## bare TiN(100), reaction HfI4 → HfI3* + I*, 1.16 nm² cell, gas at 10 Pa
transition-state theory on rev-vdW-DF2//r2SCAN+rVV10 results
remark: this method missed its lab check on sticking probabilities; the product can fall back, so it assumes a further step that takes 1 s
log10 of the net rate per site in s⁻¹ at 150 °C, for this reaction in the absence of competing ones: -11.8
log10 of the net rate per site in s⁻¹ at 250 °C, for this reaction in the absence of competing ones: -9.4
log10 of the net rate per site in s⁻¹ at 350 °C, for this reaction in the absence of competing ones: -7.8
log10 of the net rate per site in s⁻¹ at 450 °C, for this reaction in the absence of competing ones: -6.6

## a-InGaZnO₄ (cooling rate 270 K/ps), O atom (bonded to 2 In, 1 Ga and 1 Zn at 1.86 to 2.43 Å), non-defective cell, melt-quench realization 7
r2SCAN with semicore states results
remark: such values missed their lab check; a learned potential made the glass
¹⁷O quadrupole coupling C_Q (eQV_zz/h): -3.57 MHz